Simulation summary

When CuZr (space group Cm) (+2.4% biaxial strain in the (100) plane) is calculated with DFT-PBEsol, the cell volume per atom is 17.1 A^3/atom. When Sc2SeTe (space group P3m1, no. 156) is calculated with PBE+D3(BJ), the cell volume per atom is 23.9 A^3/atom. When MoSeTe (space group P63mc, no. 186) is calculated with r2SCAN+D3(BJ), the cell volume per atom is 22.8 A^3/atom. When HfS6SnZr (space group P3m1, no. 156) (-1% biaxial strain in the (0001) plane) is calculated with PBE+D3(BJ), the cell volume per atom is 21.6 A^3/atom.